Calculated properties

| Crystal | Symmetry | measured | Method | Result |
|---|---|---|---|---|
| orthorhombic Ba<sub>3</sub>InSb<sub>3</sub> | #64 | - | r2SCAN+rVV10 shifted to the HSE06 gap | computed excess of the optical onset over the energy gap 0.33 eV; absorption threshold for vertical transitions at α = 10 μm⁻¹ 1.71 eV; absorption coefficient at 589 nm from direct transitions 21 per μm; ideal solar cell efficiency for a 0.5 μm thick absorber with direct absorption only 18.3 % |
| rhombohedral Y<sub>4</sub>MgZn<sub>2</sub>Al | #166 | - | r2SCAN meta-GGA | small-sphere absorption in water over the 400–700 nm range 15 μm²/μm³; small-sphere absorption in water over the 700–1350 nm range 5.3 μm²/μm³ |
| Pb2ZnTeO6 | C2/m | - | r2SCAN meta-GGA | energy separation between the two highest valence bands 0.02 eV |
| cubic HfCr<sub>2</sub> | #227 | - | r2SCAN meta-GGA | density of states at the Fermi energy 0.43 per eV per atom |
| triclinic C<sub>22</sub>H<sub>24</sub>Cl<sub>4</sub>Cu<sub>2</sub>N<sub>6</sub>S<sub>2</sub> | #2 | - | r2SCAN+rVV10 shifted to the HSE06 gap | absorption threshold for vertical transitions at α = 1 μm⁻¹ 3.28 eV; computed excess of the optical onset over the energy gap 0.00 eV; absorption threshold for vertical transitions at α = 10 μm⁻¹ 4.94 eV; absorption coefficient at 589 nm from direct transitions 0.00 per μm; ideal solar cell efficiency for a 0.5 μm thick absorber with direct absorption only 1.3 % |
| BaAg2TiF8 | P2/m | - | r2SCAN meta-GGA | formation energy per atom -2.96 eV atom⁻¹ |
| rhombohedral Li<sub>4</sub>Pu<sub>3</sub>AsS<sub>8</sub> | #166 | - | r2SCAN meta-GGA | mean atomic volume 20.6 Å³/atom |
| Zr(SO4)2·4H2O | Fddd | density = 2.8 g/cm³ (298 K) | r2SCAN+rVV10 | distance to the convex hull 0.0 meV per atom; cohesion energy 4.42 eV atom⁻¹; mass density 2.89 g/cm³ |